Crystal; Space group; Theory; Bulk modulus K [GPa]; measured
AlBF2O3Ra; P-62c; DFT (r2SCAN); 74; -
wolframite InNbO4; -; DFT (r2SCAN); 182; bulk modulus = 179 GPa (wolframite)